First-principles data

With LAK on r²SCAN geometries, we obtain for a Ga atom (with a share of the trapped electrons; neighbours O at 1.87, 1.89 and 1.94 Å; nearest metal In at 2.95 Å; 1.7 Å from the defect) at an O vacancy (charge 0; the missing O was bonded to 1 In, 1 Ga and 1 Zn; nearest metals In at 1.7 Å, Ga at 1.7 Å, Zn at 2.4 Å, Ga at 3.0 Å and Zn at 3.7 Å) in amorphous InGaZnO₄ with a low mass density of 4.75 g cm⁻³ (remark: such values missed their lab check; a learned potential made the glass) a ⁷¹Ga quadrupolar coupling constant C_Q of 16.4 MHz and an asymmetry parameter η of the electric field gradient tensor of 0.78.